Simulation summary

InAlP2 (P-4m2), bands: hse06, direction: fastest, kelvin: 600, field: 100, length: 50, screening: 0.0141 by ensemble Monte Carlo (on r²SCAN's valleys corrected by HSE06, with an input set by hand) (remark: with an input chosen by hand) → μ_e along the field (Monte Carlo, 600 K) 170 cm2/V·s
chalcopyrite BeGeAs₂, bands: hse06, direction: fastest, kelvin: 600, field: 100, length: 50, height: 1.0, alpha: 1.01, screening: 0.0096 by ensemble Monte Carlo (on r²SCAN's valleys corrected by HSE06, with an input set by hand) (remark: with an input chosen by hand) → μ_e along the field (Monte Carlo, 600 K) 190 cm2/V·s